First-principles data

| crystal | symmetry | case | method | remark | result |
|---|---|---|---|---|---|
| wurtzite AlN | P63mc | Sb on N's site, in its lowest form at each charge | DFT-HSE06 | not checked against measurements | hydrostatic strain-induced shift in formation energy for charge state q = +2 at ΔV/V = -1.5%, with EF at the valence band maximum 424 meV; hydrostatic strain-induced shift in formation energy for charge state q = +2 at ΔV/V = +1.5%, with EF at the valence band maximum -413 meV; change in defect formation energy at +2% biaxial strain in the (001) plane for charge state +2, with the Fermi level at the VBM -577 meV; formation enthalpy change of the defect in charge state +2 with uniaxial loading along [100] to -1% strain, preferred orientation, Fermi energy at the valence-band edge 45 meV; formation enthalpy change of the defect in charge state +2 with uniaxial loading along [100] to +1% strain, preferred orientation, Fermi energy at the valence-band edge -141 meV |
| B2 AlRu | No. 221 | Pt-for-Ru substitution (PtRu) | DFT-PBEsol | not checked against measurements | formation energy change ΔE_form for a -1.5% hydrostatic change in cell volume 21 meV; formation energy change ΔE_form for a +1.5% hydrostatic change in cell volume -20 meV; ΔEf at -2% biaxial strain in the (001) plane 41 meV; ΔEf at +2% biaxial strain in the (001) plane -13 meV; formation energy relative to the unstrained crystal at -1% strain under [100] uniaxial stress 6 meV; formation energy relative to the unstrained crystal at +1% strain under [100] uniaxial stress -3 meV |